{"compound": "NaCaMnF6", "space_group": "C2/c", "method": "PBE+U", "net moment [μB/atom]": 0.4}
{"compound": "O'3-NaNiO2", "space_group": "C2/m", "method": "PBE+U", "net moment [μB/atom]": 0.2}
{"compound": "tetragonal Ni₆CuAl", "space_group": "P4/mmm, tetragonal", "method": "DFT-PBEsol", "net moment [μB/atom]": 0.3}
{"compound": "rhombohedral PtCoNi₂", "space_group": "R3m, rhombohedral", "method": "DFT-PBEsol", "net moment [μB/atom]": 0.8}
{"compound": "K2CaNiF6", "space_group": "P4/mmm", "method": "DFT-r2SCAN", "net moment [μB/atom]": 0.0}
{"compound": "AgVAs2O7", "space_group": "P-1", "method": "DFT-r2SCAN", "net moment [μB/atom]": 0.2}
{"compound": "tetragonal Sr₂ZrRuO₆", "space_group": "P4/mmm, tetragonal", "method": "DFT-PBE", "net moment [μB/atom]": 0.2}
{"compound": "tetragonal MnFe₂Ni₉", "space_group": "P4/mmm, tetragonal", "method": "DFT-PBE", "net moment [μB/atom]": 1.2}